First-principles data

crystal, case, theory, remark, result
"2×1-reconstructed Si0.5Ge0.5(100) surface, one H per dimer atom", "etch step (*Ge)2(*SiH)GeH + Cl2(g) → (*Ge)2GeHCl + *SiHCl (Cl2 breaking the Ge-Si dimer bond), surface area of 1.22 nm² per cell", transition-state theory on rev-vdW-DF2//r2SCAN+rVV10, r2SCAN+rVV10 missed its lab check on barriers; a lower path may exist; one random arrangement of the alloy, "log10 of the reaction rate per free site (s⁻¹) from the gas at 1 Torr and 25 °C 3.5; log10 of the reaction rate per free site (s⁻¹) from the gas at 1 Torr and 250 °C 3.3; log10 of the reaction rate per free site (s⁻¹) from the gas at 1 Torr and 600 °C 3.3; log10 of the unimolecular rate constant in s⁻¹ at 25 °C, adsorbed state to transition state 9.3; log10 of the unimolecular rate constant in s⁻¹ at 250 °C, adsorbed state to transition state 10.7; log10 of the unimolecular rate constant in s⁻¹ at 600 °C, adsorbed state to transition state 11.4"
"(0001) surface of fluorinated α-Al2O3, 15.3 F atoms/nm²", "ligand transfer F* + AlCl(CH3)2 → Cl* + AlF(CH3)2, which hands Cl to a top Al atom (originally bonded to 3 O and 3 F; already with 2 Cl in place of as many F), surface area of 1.37 nm² per cell", transition-state theory on RPBE//r2SCAN+rVV10, r2SCAN+rVV10 missed its lab check on barriers; a lower path may exist; a surface atom is also pulled from its site; the products lie above the transition state, log10 of the reaction rate per free site (s⁻¹) from the gas at 1 Torr and 150 °C -25.4; log10 of the reaction rate per free site (s⁻¹) from the gas at 1 Torr and 250 °C -20.5; log10 of the reaction rate per free site (s⁻¹) from the gas at 1 Torr and 350 °C -17.2
hydrogen-covered silicon (001)-2×1 surface with its in-plane lattice parameter changed by −3.0%, "reaction Si2H6(g) + H* → SiH3* + SiH4(g) (exchange with a surface group; the molecule's Si atom gives one of its own H atoms to the leaving group, and takes the surface's) at a surface Si atom, A = 2.22 nm² per surface cell", transition-state theory on rev-vdW-DF2//r2SCAN+rVV10, not checked against measurements, log10 of the reaction rate per free site in s⁻¹ from the gas at 1 Torr and 400 °C -8.5; log10 of the reaction rate per free site in s⁻¹ from the gas at 1 Torr and 600 °C -5.9; log10 of the reaction rate per free site in s⁻¹ from the gas at 1 Torr and 800 °C -4.2; log10 of the reaction rate per free site in s⁻¹ from the gas at 1 Torr and 1000 °C -3.0; log10 of the rate coefficient in s⁻¹ for crossing the barrier out of the adsorbed state at 400 °C 0.2; log10 of the rate coefficient in s⁻¹ for crossing the barrier out of the adsorbed state at 600 °C 3.1
amorphous SiO2 with 1.4 free OH per nm², "etch step (*O)3SiF + HCl(g) → (*O)2SiClF + *OH (HCl breaking the Si-O back bond), at the Si that starts bonded to F at 1.58, O at 1.62, O at 1.64 and O at 1.66 Å, whose 1.66 Å bond breaks, 1.45 nm² cell", transition-state theory on r2SCAN+rVV10, "this method missed its lab check on barriers; one patch of a glass that a learned potential made; one site of one small amorphous model; the surface is metastable, as it has a lower form", log10 of the reaction rate per free site in s⁻¹ from the gas phase at 1 Torr and 25 °C -6.7; log10 of the reaction rate per free site in s⁻¹ from the gas phase at 1 Torr and 250 °C -2.9; log10 of the reaction rate per free site in s⁻¹ from the gas phase at 1 Torr and 600 °C -0.8; common logarithm of the rate coefficient in s⁻¹ for crossing the barrier from the adsorbed state at 25 °C -2.2; common logarithm of the rate coefficient in s⁻¹ for crossing the barrier from the adsorbed state at 250 °C 3.7; common logarithm of the rate coefficient in s⁻¹ for crossing the barrier from the adsorbed state at 600 °C 6.7
clean Au(111) surface, "etch step CHF3(g) → CHF2 (on 1 Au) + F (on 2 Au) (CHF3 breaking its C-F bond), surface area of 1.16 nm² per cell", transition-state theory on rev-vdW-DF2//r2SCAN+rVV10, not checked against measurements; a structure isn't fully relaxed, "log10 of the reaction rate per free site (s⁻¹) from the gas at 1 Torr and 25 °C -37.4; log10 of the reaction rate per free site (s⁻¹) from the gas at 1 Torr and 250 °C -20.0; log10 of the reaction rate per free site (s⁻¹) from the gas at 1 Torr and 600 °C -10.5; log10 of the unimolecular rate constant in s⁻¹ at 25 °C, adsorbed state to transition state -29.3; log10 of the unimolecular rate constant in s⁻¹ at 250 °C, adsorbed state to transition state -11.3"
"Ge(100)-(2×1), with one H on each dimer atom", "etch step (*Ge)2(*GeH)GeH + H2(g) → (*Ge)(*GeH)GeH2 + *GeH (H2 breaking the Ge-Ge back bond), 1.28 nm² cell", transition-state theory on HSE06-D3(BJ)//r2SCAN+rVV10, r2SCAN+rVV10 missed its lab check on barriers, log10 of the reaction rate per free site in s⁻¹ from the gas phase at 1 Torr and 25 °C -38.0; log10 of the reaction rate per free site in s⁻¹ from the gas phase at 1 Torr and 250 °C -19.4; log10 of the reaction rate per free site in s⁻¹ from the gas phase at 1 Torr and 600 °C -9.4
clean Co(0001) surface, "etch step NF3(g) → 2 F (each on 3 Co) + NF (on 3 Co) (NF3 breaking its N-F bond), surface area of 0.84 nm² per cell", transition-state theory on RPBE//r2SCAN+rVV10, not checked against measurements, log10 of the reaction rate per free site (s⁻¹) from the gas at 1 Torr and 600 °C -0.1
4H-SiC(000-1) surface covered with H atoms, "reaction SiH2Cl2(g) + H* → SiH2Cl* + HCl(g) (exchange with a surface group; the two bonds swap partners) at a surface C atom, in-plane supercell area of 0.98 nm²", transition-state theory on RPBE//r2SCAN+rVV10, not checked against measurements, log10 of the reaction rate per free site (s⁻¹) from the gas phase at 1 Torr and 1100 °C -10.0; log10 of the reaction rate per free site (s⁻¹) from the gas phase at 1 Torr and 1350 °C -8.1; log10 of the reaction rate per free site (s⁻¹) from the gas phase at 1 Torr and 1600 °C -6.6
fluorinated (10-10) facet of wurtzite-phase ZnO carrying 11.9 F per square nanometre, "ligand transfer F* + BBr3 → Br* + BFBr2, which hands Br to a top Zn atom (originally bonded to 4 F and 1 O), surface area of 1.34 nm² per cell", transition-state theory on HSE06-D3(BJ)//r2SCAN+rVV10, "r2SCAN+rVV10 missed its lab check on barriers; a barrierless path may exist; a higher saddle may lie on the way; much of the barrier may be the way back from a partly reacted state; the barrier may be largely the molecule's release from another site; the surface is metastable, as it has a lower form", "log10 of the reaction rate per free site (s⁻¹) from the gas at 1 Torr and 350 °C 4.3; log10 of the unimolecular rate constant in s⁻¹ at 150 °C, adsorbed state to transition state 6.3; log10 of the unimolecular rate constant in s⁻¹ at 250 °C, adsorbed state to transition state 7.8; log10 of the unimolecular rate constant in s⁻¹ at 350 °C, adsorbed state to transition state 8.8"
(0001) surface of β-Si3N4 covered by 6.0 NH2 and 6.0 NH per nm², "reaction N-ZrCl3* + NH3 → N-ZrCl2(NH2)* + HCl (co-reactant's ligand exchange; following N-H* + ZrCl4 → N-ZrCl3* + HCl; the grafted Zr is bonded to one N and three NH2 of the surface), A = 1.50 nm² per surface cell", transition-state theory on RPBE//r2SCAN+rVV10, r2SCAN+rVV10 missed its lab check on barriers; the products lie above the transition state; the saddle may be that of another motion, log10 of the reaction rate per free site in s⁻¹ from the gas at 1 Torr and 100 °C -10.9; log10 of the reaction rate per free site in s⁻¹ from the gas at 1 Torr and 200 °C -7.8; log10 of the reaction rate per free site in s⁻¹ from the gas at 1 Torr and 300 °C -5.7; log10 of the reaction rate per free site in s⁻¹ from the gas at 1 Torr and 400 °C -4.3; log10 of the rate coefficient in s⁻¹ for crossing the barrier out of the adsorbed state at 100 °C -3.4; log10 of the rate coefficient in s⁻¹ for crossing the barrier out of the adsorbed state at 200 °C 0.0
adsorbate-free anatase TiO2(101), "ligand transfer O* + SO2Cl2 → O-SO2Cl* + Cl*, which hands Cl to a top Ti atom (originally bonded to 5 O), surface area of 1.55 nm² per cell", transition-state theory on ωB97M-V//r2SCAN+rVV10, not checked against measurements, "log10 of the reaction rate per free site (s⁻¹) from the gas at 1 Torr and 150 °C -7.7; log10 of the reaction rate per free site (s⁻¹) from the gas at 1 Torr and 250 °C -6.2; log10 of the reaction rate per free site (s⁻¹) from the gas at 1 Torr and 350 °C -5.1; log10 of the unimolecular rate constant in s⁻¹ at 150 °C, adsorbed state to transition state -4.2; log10 of the unimolecular rate constant in s⁻¹ at 250 °C, adsorbed state to transition state -1.1; log10 of the unimolecular rate constant in s⁻¹ at 350 °C, adsorbed state to transition state 0.9"